We ran mBEEF on cubic Pb$_2$CoSbO$_6$ (Fm-3m, no. 225) (remark: doubtful: the cells may be in different spin or electronic states, so their differences needn't come from the stated change) and found that its calculated bandgap is 0.00 eV. In the lab, unstrained V5Ge3 (I4/mcm) shows a band gap of 0 eV (metallic, no gap). We ran r2SCAN on V5Ge3 (P63/mcm) (+1% uniaxial strain along [1-100]) (remark: doubtful) and found that its calculated bandgap is 0.00 eV. We ran PBEsol on orthorhombic RbAu$_2$PSe$_4$ (I222, no. 23) and found that its volume per atom is 27.9 Å3/atom. When orthorhombic Ta$_2$Nb$_3$Au (Cmmm, no. 65) is calculated with HSE06, the bulk modulus is 193 GPa. We ran PBEsol on monoclinic Pt$_3$Si (-1% equibiaxial strain in (100)) and found that its electronic DOS in a window of about ±0.2 eV centered on the Fermi energy is 0.216 states/eV per atom, its total energy per atom referenced to zero strain is 3.058 meV/atom and its average of the two in-plane principal stresses (tension taken as positive) is -3.357 GPa. We ran LDA on Fe3CoPt2 (P2/m) and found that its electronic DOS in a window of about ±0.2 eV centered on the Fermi energy is 0.676 states/eV per atom, its spin polarisation near the Fermi level is -34.49 % and its maximum spin magnetic moment on a single atom is 2.735 μB. We ran r2SCAN on rhombohedral Zr$_2$Mo$_2$C$_3$ (R-3m, no. 166) and found that its volume per atom is 13.0 Å3/atom. We ran HSE06 on PbCd2ZnSe4 (Cm) (+1.6% biaxial strain in the (010) plane) and found that its calculated lowest direct bandgap is 1.851 eV, its total energy per atom referenced to zero strain is 3.069 meV/atom and its average of the two in-plane principal stresses (tension taken as positive) is 1.031 GPa. When Y2FeCoGe4 (C2) (+1.5% biaxial strain in the (001) plane) is calculated with r2SCAN, the volume per atom is 17.9 Å3/atom. When monoclinic BaHfBi$_2$O$_8$ (C2/m, no. 12) is calculated with mBEEF, the formation energy per atom is -1.94 eV/atom. When monoclinic V$_2$GaCl$_6$ (C2/m, no. 12) is calculated with rev-vdW-DF2, the maximum spin magnetic moment on a single atom is 2.301 μB. We ran HSE06 on orthorhombic BaNiGa$_2$ (Cmcm, no. 63) (shear strain of +3.38% between the [001] and [010] directions) and found that its electronic DOS in a window of about ±0.2 eV centered on the Fermi energy is 0.429 states/eV per atom, its total energy per atom referenced to zero strain is 1.705 meV/atom and its shear stress component is 0.736 GPa.